the first intermediate in the aqueous cleavage of the Si-O bond of Si(OH)3-OZr(OH)3 (a cluster model of a silicate of Zr) by OH⁻, 3 further explicit waters, etchant at 1 mol/L, associative path; at this point: adduct by ωB97M-V/SMD//B3LYP-D4 → Si(central)–O(leaving) Wiberg index 0.60, IAO charge on the central Si atom 1.88 e, IAO charge q(O) of the leaving atom -0.85 e
first transition state encountered when H3PO4 and H3O⁺ jointly cleave the Si-O bond of Si(OSiH3)2F-OSiH3 (a cluster representing SiO2) in aqueous solution, 3 further explicit waters, etchant at 1 mol/L, its parts already together, associative path; at this point: Si-O forms by ωB97M-V/SMD//B3LYP-D4 → Si(central)–O(leaving) Wiberg index 0.77, IAO charge on the central Si atom 1.95 e, IAO charge q(O) of the leaving atom -1.00 e, Si-O WBO (bond being formed) 0.18
intermediate in the aqueous cleavage of the Si-O bond of Si(CH3)3-OH (a cluster model of a low-k organosilicate) by F⁻, 3 further explicit waters, etchant at 1 mol/L, associative path; at this point: adduct by ωB97M-V/SMD//B3LYP-D4 → Si(central)–O(leaving) Wiberg index 0.46, IAO charge on the central Si atom 1.56 e, IAO charge q(O) of the leaving atom -0.86 e, Wiberg bond order of the new Si–F bond 0.34
TS2 for Si–O cleavage in SiF3-OSi(OH)2F (SiO2 cluster model) by HF + H3O⁺ in water, 3 further explicit waters, etchant at 1 mol/L, its parts already together, associative path; at this point: Si-O forms by ωB97M-V/SMD//B3LYP-D4 → Si(central)–O(leaving) Wiberg index 0.61, IAO charge on the central Si atom 2.03 e, IAO charge q(O) of the leaving atom -1.03 e, Si-O WBO (bond being formed) 0.11
third intermediate in the aqueous cleavage of the Si-O bond of Si(NH2)3-OSiH3 (a cluster model of silicon oxynitride) by HF with H3O⁺, 3 further explicit waters, etchant at 1 mol/L, its parts already together, associative path; at this point: adduct by ωB97M-V/SMD//B3LYP-D4 → Si(central)–O(leaving) Wiberg index 0.60, IAO charge on the central Si atom 1.80 e, IAO charge q(O) of the leaving atom -1.03 e, Wiberg bond order of the new Si–F bond 0.49
the transition state in the aqueous cleavage of the Si-O bond of Si(CH3)3-OSi(OH)3 (a cluster model of a silylated oxide or low-k film) by acid hydrolysis with H3O⁺, 3 further explicit waters, etchant at 1 mol/L, direct path with no adduct; at this point: Si-O forms, Si-O breaks and H transfer by ωB97M-V/SMD//B3LYP-D4 → Si(central)–O(leaving) Wiberg index 0.43, IAO charge on the central Si atom 1.51 e, IAO charge q(O) of the leaving atom -0.85 e, Si-O WBO (bond being formed) 0.18
third transition state in the aqueous cleavage of the Si-O bond of Si(OSiH3)2(OH)-OSiH3 (a cluster model of SiO2) by HF with acetic acid, 3 further explicit waters, etchant at 1 mol/L, its parts already together, associative path; at this point: Si-O breaks by ωB97M-V/SMD//B3LYP-D4 → Si(central)–O(leaving) Wiberg index 0.24, IAO charge on the central Si atom 1.94 e, IAO charge q(O) of the leaving atom -0.86 e
first intermediate in the aqueous cleavage of the Si-O bond of Si(OH)3-OC2H5 (a cluster model of deposited SiO2) by HF2⁻, 3 further explicit waters, etchant at 1 mol/L, associative path; at this point: adduct by ωB97M-V/SMD//B3LYP-D4 → Si(central)–O(leaving) Wiberg index 0.54, IAO charge on the central Si atom 1.90 e, IAO charge q(O) of the leaving atom -0.74 e, Wiberg bond order of the new Si–F bond 0.47
second TS of F⁻-induced Si–O bond scission in aqueous Si(OSiH3)2(OH)-OH (a molecular model of SiO2), 3 further explicit waters, etchant at 1 mol/L, associative path; at this point: Si-O breaks and 2 H transfers by ωB97M-V/SMD//B3LYP-D4 → Si(central)–O(leaving) Wiberg index 0.22, IAO charge on the central Si atom 1.93 e, IAO charge q(O) of the leaving atom -0.76 e
the third transition state in the aqueous cleavage of the Si-O bond of Si(OH)2F-OSiH3 (a cluster model of SiO2) by HF, no further explicit waters, etchant at 1 mol/L, associative path; at this point: Si-O breaks by ωB97M-V/SMD//B3LYP-D4 (remark: the vibrations don't confirm a saddle) → Si(central)–O(leaving) Wiberg index 0.16, IAO charge on the central Si atom 2.03 e, IAO charge q(O) of the leaving atom -0.86 e
first intermediate in the aqueous cleavage of the Si-O bond of Si(OSiH3)3-OH (a cluster model of SiO2) by two HF, 3 further explicit waters, etchant at 1 mol/L, its parts already together, associative path; at this point: adduct by ωB97M-V/SMD//B3LYP-D4 → Si(central)–O(leaving) Wiberg index 0.68, IAO charge on the central Si atom 1.90 e, IAO charge q(O) of the leaving atom -0.85 e, Wiberg bond order of the new Si–F bond 0.47
the second intermediate in the aqueous cleavage of the Si-O bond of SiH-O at a corner of the cage Si4O6, whose other corners bear H (a cluster model of hydrogen silsesquioxane) by water, 3 further explicit waters, in pure water, associative path; at this point: adduct by ωB97M-V/SMD//B3LYP-D4 → Si(central)–O(leaving) Wiberg index 0.43, IAO charge on the central Si atom 1.58 e, IAO charge q(O) of the leaving atom -1.02 e
second transition state in the aqueous cleavage of the Si-O bond of Si(OH)2-O in the ring Si(OH)2O(SiH2O)3 (a cluster model of SiO2) by HF with H3O⁺, 3 further explicit waters, etchant at 1 mol/L, its parts already together, associative path; at this point: Si-O breaks and 2 H transfers by ωB97M-V/SMD//B3LYP-D4 → Si(central)–O(leaving) Wiberg index 0.41, IAO charge on the central Si atom 1.92 e, IAO charge q(O) of the leaving atom -0.93 e
first intermediate in the aqueous cleavage of the Si-O bond of Si(OH)2F-OSi(OH)3 (a cluster model of SiO2) by HF with HCl, 3 further explicit waters, etchant at 1 mol/L, its parts already together, associative path; at this point: adduct by ωB97M-V/SMD//B3LYP-D4 → Si(central)–O(leaving) Wiberg index 0.65, IAO charge on the central Si atom 1.96 e, IAO charge q(O) of the leaving atom -1.02 e
second intermediate in the aqueous cleavage of the Si-O bond of Si(OH)2-O in the ring Si(OH)2O(SiH2O)2 (a cluster model of strained SiO2) by acid hydrolysis with H3O⁺, 3 further explicit waters, etchant at 1 mol/L, associative path; at this point: adduct by ωB97M-V/SMD//B3LYP-D4 → Si(central)–O(leaving) Wiberg index 0.35, IAO charge on the central Si atom 1.89 e, IAO charge q(O) of the leaving atom -0.86 e
the second transition state in the aqueous cleavage of the Si-O bond of Si(OH)3-OSO2OH (a cluster model of SiO2 in sulfuric acid) by H3PO4, 3 further explicit waters, etchant at 1 mol/L, associative path; at this point: Si-O breaks and H transfer by ωB97M-V/SMD//B3LYP-D4 → Si(central)–O(leaving) Wiberg index 0.40, IAO charge on the central Si atom 1.90 e, IAO charge q(O) of the leaving atom -0.94 e
the second intermediate in the aqueous cleavage of the Si-O bond of Si(OH)-O at a corner of the prism Si6O9, on the edge between its two triangles, whose other corners bear H (a cluster model of SiO2) by water (helped by H3PO4), 3 further explicit waters, etchant at 1 mol/L, associative path; at this point: adduct by ωB97M-V/SMD//B3LYP-D4 → Si(central)–O(leaving) Wiberg index 0.63, IAO charge on the central Si atom 1.87 e, IAO charge q(O) of the leaving atom -1.00 e
first saddle point along the reaction coordinate for Si–O cleavage by HF2⁻ in water (SiO2 modeled as a Si(OH)3-OSi(OH)3 cluster), no further explicit waters, etchant at 1 mol/L, associative path; at this point: Si-F forms by ωB97M-V/SMD//B3LYP-D4 → Si(central)–O(leaving) Wiberg index 0.62, IAO charge on the central Si atom 1.92 e, IAO charge q(O) of the leaving atom -1.04 e, Si-F WBO (bond being formed) 0.23
first transition state in the aqueous cleavage of the Si-O bond of Si(OH)3-OH by OH⁻, 3 further explicit waters, etchant at 1 mol/L, associative path; at this point: Si-O forms by ωB97M-V/SMD//B3LYP-D4 → Si(central)–O(leaving) Wiberg index 0.66, IAO charge on the central Si atom 1.89 e, IAO charge q(O) of the leaving atom -0.94 e, Si-O WBO (bond being formed) 0.23
second intermediate in the aqueous cleavage of the Si-O bond of SiH(OH)2-OSiH3 (a cluster model of hydrogen silsesquioxane) by H3PO4, 3 further explicit waters, etchant at 1 mol/L, associative path; at this point: adduct by ωB97M-V/SMD//B3LYP-D4 → Si(central)–O(leaving) Wiberg index 0.35, IAO charge on the central Si atom 1.63 e, IAO charge q(O) of the leaving atom -0.85 e
ninth transition state in the aqueous cleavage of the Si-O bond of Si(NH2)2(OH)-OSiH3 (a cluster model of silicon oxynitride) by water (helped by H3PO4), 3 further explicit waters, etchant at 1 mol/L, associative path; at this point: Si-O breaks by ωB97M-V/SMD//B3LYP-D4 → Si(central)–O(leaving) Wiberg index 0.12, IAO charge on the central Si atom 1.84 e, IAO charge q(O) of the leaving atom -0.90 e
third intermediate in the aqueous cleavage of the Si-O bond of Si(OSiH3)F2-OSiH3 (a cluster model of SiO2) by water, 3 further explicit waters, in pure water, associative path; at this point: adduct by ωB97M-V/SMD//B3LYP-D4 → Si(central)–O(leaving) Wiberg index 0.41, IAO charge on the central Si atom 1.98 e, IAO charge q(O) of the leaving atom -0.85 e
second transition state in the aqueous cleavage of the Si-O bond of Si(OH)3-OGe(OH)3 (a cluster model of SiGe's oxide) by HF with H3O⁺, 3 further explicit waters, etchant at 1 mol/L, its parts already together, associative path; at this point: H transfer by ωB97M-V/SMD//B3LYP-D4 → Si(central)–O(leaving) Wiberg index 0.44, IAO charge on the central Si atom 1.93 e, IAO charge q(O) of the leaving atom -0.88 e
third transition state in the aqueous cleavage of the Si-O bond of Si(OH)3-OTi(OH)3 (a cluster model of a silicate of Ti) by HF with H3O⁺, 3 further explicit waters, etchant at 1 mol/L, its parts already together, associative path; at this point: H transfer by ωB97M-V/SMD//B3LYP-D4 → Si(central)–O(leaving) Wiberg index 0.48, IAO charge on the central Si atom 1.93 e, IAO charge q(O) of the leaving atom -0.83 e
second transition state in the aqueous cleavage of the Si-O bond of Si(OH)F2-OSiH3 (a cluster model of SiO2) by HF with acetic acid, 3 further explicit waters, etchant at 1 mol/L, its parts already together, associative path; at this point: H transfer by ωB97M-V/SMD//B3LYP-D4 → Si(central)–O(leaving) Wiberg index 0.45, IAO charge on the central Si atom 2.01 e, IAO charge q(O) of the leaving atom -0.91 e
the third intermediate in the aqueous cleavage of the Si-O bond of SiF3-OB(OH)2 (a cluster model of borosilicate glass) by HF, 3 further explicit waters, etchant at 1 mol/L, associative path; at this point: adduct by ωB97M-V/SMD//B3LYP-D4 → Si(central)–O(leaving) Wiberg index 0.37, IAO charge on the central Si atom 2.01 e, IAO charge q(O) of the leaving atom -0.71 e
third transition state in the aqueous cleavage of the Si-O bond of SiF3-OSi(OH)3 (a cluster model of SiO2) by HF with acetic acid, 3 further explicit waters, etchant at 1 mol/L, its parts already together, associative path; at this point: H transfer by ωB97M-V/SMD//B3LYP-D4 → Si(central)–O(leaving) Wiberg index 0.43, IAO charge on the central Si atom 1.99 e, IAO charge q(O) of the leaving atom -0.89 e
the intermediate in the aqueous cleavage of the Si-O bond of Si(OSiH3)3-OH (a cluster model of SiO2) by H2PO4⁻, 3 further explicit waters, etchant at 1 mol/L, associative path; at this point: adduct by ωB97M-V/SMD//B3LYP-D4 → Si(central)–O(leaving) Wiberg index 0.65, IAO charge on the central Si atom 1.86 e, IAO charge q(O) of the leaving atom -0.84 e
the second intermediate in the aqueous cleavage of the Si-O bond of Si(OSiH3)(OH)2-OSiH3 (a cluster model of SiO2) by water, 3 further explicit waters, in pure water, associative path; at this point: adduct by ωB97M-V/SMD//B3LYP-D4 → Si(central)–O(leaving) Wiberg index 0.48, IAO charge on the central Si atom 1.86 e, IAO charge q(O) of the leaving atom -0.97 e
intermediate in the aqueous cleavage of the Si-O bond of Si(CH3)3-OSi(CH3)3 by OH⁻, 3 further explicit waters, etchant at 1 mol/L, associative path; at this point: adduct by ωB97M-V/SMD//B3LYP-D4 → Si(central)–O(leaving) Wiberg index 0.48, IAO charge on the central Si atom 1.51 e, IAO charge q(O) of the leaving atom -1.00 e
the first transition state in the aqueous cleavage of the Si-O bond of Si(OH)2-O in the ring Si(OH)2O(Si(OH)2O)2 (a cluster model of strained SiO2) by HF with H3O⁺, 3 further explicit waters, etchant at 1 mol/L, its parts already together, associative path; at this point: Si-F forms and H transfer by ωB97M-V/SMD//B3LYP-D4 → Si(central)–O(leaving) Wiberg index 0.63, IAO charge on the central Si atom 1.93 e, IAO charge q(O) of the leaving atom -1.03 e, Si-F WBO (bond being formed) 0.22
the first transition state in the aqueous cleavage of the Si-O bond of Si(OH)3-OSi(OH)3 (a cluster model of SiO2) by water (helped by H2SO4), 3 further explicit waters, etchant at 1 mol/L, its parts already together, associative path; at this point: Si-O forms by ωB97M-V/SMD//B3LYP-D4 → Si(central)–O(leaving) Wiberg index 0.68, IAO charge on the central Si atom 1.91 e, IAO charge q(O) of the leaving atom -1.02 e, Si-O WBO (bond being formed) 0.25